Simulation summary

compound; symmetry; case; theory; remark; result
orthorhombic Y₂S₂Te; Immm; -; GGA-PBEsol; doubtful: it relaxed to a cell whose proportions differ from the given one's by over 8%; calculated bandgap 1.65 eV
orthorhombic RbKAuP; Amm2; neutral potassium interstitial, 32-atom cell; AM05; -; "calculated largest Eg near the Fermi energy 0.950 eV; calculated electronic gap between occupied and empty levels 0.000 eV"
(010) monoclinic Pb₅SnS₆ surface; C2/m; 18.7 Å film; HSE06; -; calculated bandgap 0.40 eV
(001) monoclinic AuAgSn₂ surface; P2₁/m; 14.1 Å film; r²SCAN; -; electron work function 4.18 eV
trigonal ordered Sn₀.₂₅Ge₀.₃₁₂₅Si₀.₄₃₇₅; P3m1; -; HISS; -; calculated electronic gap between occupied and empty levels 0.024 eV
(112̄0) rhombohedral zirconium(IV) nitride surface; R3̄m; 8.5 Å film; GGA-PBEsol; -; EA 2.47 eV
tetragonal YPt₂Cu; I4/mmm; tantalum substitutional on yttrium, 1 in 8; GGA-PBEsol; doubtful; substitution energy E_sub 0.53 eV
cubic hafnium pyrovanadate; Pa3̄; germanium substitutional on oxygen (next to 2 V), 1 in 28; r²SCAN+D3(BJ)-ATM; -; substitution energy E_sub 6.94 eV